Computed values

| Compound | Symmetry | System | Theory | Surface energy σ [J/m²] |
|---|---|---|---|---|
| (11-20)-oriented Mg2Cd3Se3Te2 surface | R3m, no. 160 | 8.8 Å thin film | DFT-PBEsol | 0.32 |